Simulation summary

| crystal | symmetry | case | method | remark | highest zone-center phonon [cm⁻¹] |
|---|---|---|---|---|---|
| CoPt2Cu | Pmmm | - | DFT-HSE06 | without LO-TO splitting | 222 |
| LuCoH6 | R-3m | +1.5% biaxial strain parallel to (0001) | DFT-PBEsol | without LO-TO splitting | 2001 |
| TiIrRhPt | Pmmm | - | DFT-PBEsol | without LO-TO splitting | 225 |
| Ca2PSb2 | Immm | - | DFT-HSE06 | without LO-TO splitting | 259 |